## diffusion of the pair of substitutional Cu and a vacancy on Si sites along the Σ11 (113)[1-10] symmetric tilt grain boundary in fluorite NiSi2
r2SCAN results
remark: not checked against measurements
defect segregation energy with respect to bulk NiSi2 (negative = bound): 0.40 eV